* Ti₂NbVN₄ (No. 47), -2% isotropic strain within the (001) plane: r2SCAN (remark: doubtful) strain-induced change in total energy 14.74 meV per atom
* PtNi3Si4 (R3), -3% biaxial strain in the (0001) plane: PET-OMat-S (machine-learned potential) strain-induced change in total energy 12.48 meV per atom, avg. in-plane stress (+ = tension) -5.208 GPa
* berndtite (SnS₂) (No. 164), [112̄0]–[11̄00] shear strain: +3%: PET-MAD-S 1.6+D3(BJ) (machine-learned potential) strain-induced change in total energy 2.818 meV per atom, shear stress 1.311 GPa
* CoNiSi₄ (No. 129), [001]–[100] shear strain: +1.8%: PET-OMat-S (machine-learned potential) strain-induced change in total energy 0.800 meV per atom, shear stress 1.145 GPa
* PbSnO₂, nanosheet, uniaxial strain of +0.75% parallel to the shortest primitive vector: PBEsol strain-induced change in total energy -0.021 meV per atom, uniaxial membrane stress (negative in compression) -0.014 N/m
* SnGeO₄ (No. 119), +2.4% strain along the [001] axis, no transverse cell relaxation: rigid-ion Morse (force field) strain-induced change in total energy 5.061 meV per atom, uniaxial stress (+ tensile, − compressive) 5.620 GPa
* PbSi5C6 (P3m1), -2.4% biaxial strain in the (0001) plane: PBE strain-induced change in total energy 20.77 meV per atom, avg. in-plane stress (+ = tension) -12.31 GPa
* Ba₂CaWO₆ (No. 87), -4.5% isotropic strain within the (110) plane: vdW-DF strain-induced change in total energy 53.38 meV per atom, avg. in-plane stress (+ = tension) -13.08 GPa
* thortveitite-type Mg₂As₂O₇ (No. 12), -1% isotropic strain within the (001) plane: SevenNet-0 (machine-learned potential) strain-induced change in total energy 1.072 meV per atom, avg. in-plane stress (+ = tension) -1.418 GPa
* LiH (No. 225), uniaxial strain ε = -1.5% along [110]: LDA strain-induced change in total energy 0.610 meV per atom, uniaxial stress (+ tensile, − compressive) -1.735 GPa
* NbWTa2S3Te3Se2 (P3m1), -3% biaxial strain in the (0001) plane, other dimensions held: r2SCAN (remark: doubtful: it includes the strain energy of another functional's geometry) strain-induced change in total energy 18.32 meV per atom
* ZrSSe, sheet, +2% biaxial strain in its plane: GFN1-xTB (tight binding) strain-induced change in total energy 6.650 meV per atom, average in-plane stress (tensile positive) 1.207 N/m